Computed values

rev-vdW-DF2 run on HfSnS3Se [Cm], +1% (001) biaxial strain finished: theoretical VBM–CBM gap = 0.00 eV
r2SCAN meta-GGA run on Al2AsSb [R3m], -0.75% (0001) biaxial strain finished: volume per atom = 25.8 Å³/atom